[HSE] monoclinic HfO2 (P21/c), interstitial Mo, charge +3, spin 1/2, about C1 symmetry, nucleus: Hf with 7 O at 2.04 to 2.25 Å, 3.87 Å from the atom with the most spin (remark: hardly checked against measurements for such a metal; the isotropic part lacks core polarization): principal ¹⁷⁷Hf hyperfine value (smallest in size) = 8.15 MHz, principal ¹⁷⁷Hf hyperfine value (middle in size) = 8.24 MHz, principal ¹⁷⁷Hf hyperfine value (largest in size) = 10.2 MHz